First-principles data

| compound | symmetry | case | theory | unit cell dimension a [angstrom] | lattice parameter c [angstrom] | ρ_calc [g/cm^3] | nearest-neighbor distance averaged over all atoms [angstrom] | shortest bond length from Ag to its first coordination sphere [angstrom] | distance from Ag to its farthest first-shell neighbor [angstrom] |
|---|---|---|---|---|---|---|---|---|---|
| Ag1 Ba1 Ga1 Mg1 | R3m, no. 160 | P = 6 GPa | DFT-r2SCAN | 4.579 | 16.47 | 5.651 | 2.815 | 2.681 | 2.842 |